Simulation summary

H adsorbed on the Al/Rh-terminated (110) surface of RhAl with 4.9 preadsorbed I atoms per nm², 1.01 nm² of surface per periodic cell
functional: rev-vdW-DF2
shortest bond from adsorbate H to surface Rh: 1.83 Å
shortest bond from adsorbate H to surface Al: 1.93 Å